First-principles data

crystal & symmetry & case & method & remark & result \\
\hline
HgBeTe2 & I-42d & (110) surface, ending in Te over HgBe, from the bulk band edges & r2SCAN+rVV10 & - & electron affinity 3.8 eV \\
YAlO$_3$ perovskite & - & neutral O vacancy, site 4c at 0.48 0.25 0.58, O-rich & r2SCAN & - & E$_f$ 7.1 eV \\
3C-AlN & - & Ti on the Al site & HSE06 & further charges may be stable & (+/0) charge transition level above the VBM 3.71 eV; (+/0) charge transition level below the CBM 0.85 eV \\
Cr$_x$Ti$_{1-x}$B$_2$ (x = 0.75) & P6/mmm & randomly mixed alloy & r2SCAN & - & ΔE$_f$ -0.5 eV per atom \\
Ti$_4$C$_3$N & Pm$\bar{3}$m & dilute Cu dopant & r2SCAN & it replaces N; with a chemical potential of -3.18 eV for the replaced atom & solution energy referenced to the solute's elemental chemical potential 2.60 eV \\
LiGaCl$_4$ (001) surface & P2$_1$/c & terminated by 2 Cl over Li, from the bulk band edges & r2SCAN & - & electron affinity 3.0 eV \\
wurtzite GaN & P6$_3$mc & La on the Ga site & r2SCAN with HSE06 band edges & - & zero-phonon line for electron capture in charge state +1 2.86 eV; relaxation energy E$_{rel}$ (electron capture, initial charge +1) 0.48 eV; average phonon energy for electron capture in charge state +1 48 meV; lower bound on the Huang–Rhys factor S for electron capture in charge state +1 10.2; classical electron capture barrier ΔE$_b$ (initial charge +1) 2.92 eV; peak emission energy E$_{em}$ for electron capture at charge +1 (if radiative) 2.38 eV \\
antimonselite (Sb$_2$Se$_3$) & - & Sn on the Sb site, site 4c at 0.36 0.25 0.96 & HSE06 & - & (+/−) charge transition level above the VBM 0.51 eV; (+/−) charge transition level below the CBM 0.94 eV \\